DFT results

BLYP predicts that tetragonal ordered Mg0.2Zn0.8Rh (110) (P4/mmm) (8.5 Å thick layer) (remark: doubtful) has a DOS within ~0.2 eV of EF of 0.798 states/eV per atom. GGA-PBEsol predicts that cubic MgPtNiAl (F-43m) has a DOS within ~0.2 eV of EF of 0.485 states/eV per atom and a mean magnitude of the group velocity on the Fermi surface of 6.609 10⁵ m/s. r2SCAN+rVV10+SOC predicts that trigonal Ba6Pt2Au (10-10) (P-31m) (13.7 Å thick layer) has a DOS within ~0.2 eV of EF of 0.748 states/eV per atom. GGA-PBEsol gives a (100) film of LaAg4Al2 (about 10 Å thick (on the ordered crystal's own axes), with Au for the outermost Ag) (remark: doubtful) a DOS within ~0.2 eV of EF of 0.552 states/eV per atom. r²SCAN gives orthorhombic Ni2MoGe3 (110) (Pmc21) (9.8 Å thick layer) a DOS within ~0.2 eV of EF of 0.442 states/eV per atom. r2SCAN+SOC gives tetragonal BaScAs (P4/nmm) a DOS within ~0.2 eV of EF of 0.830 states/eV per atom. BEEF-vdW predicts that orthorhombic Ru2Si (010) (Pnma) (8.0 Å thick layer) has a DOS within ~0.2 eV of EF of 0.783 states/eV per atom. GGA-PBEsol gives tetragonal Hf2TaAu (110) (P4/mmm) (9.5 Å thick layer) a DOS within ~0.2 eV of EF of 1.084 states/eV per atom. optB88-vdW gives hexagonal Ca3PdIn3Ge2 (P-62m) a DOS within ~0.2 eV of EF of 0.275 states/eV per atom. GGA-PBEsol predicts that La3Zn2 (I4/mmm) has a DOS within ~0.2 eV of EF of 1.030 states/eV per atom. optB88-vdW gives orthorhombic La2IrPd (010) (Amm2) (3.9 Å thick layer) a DOS within ~0.2 eV of EF of 0.761 states/eV per atom. GGA-PBEsol predicts that the (311) surface of W (Pm-3n) (3.6 Å film) has a DOS within ~0.2 eV of EF of 1.178 states/eV per atom.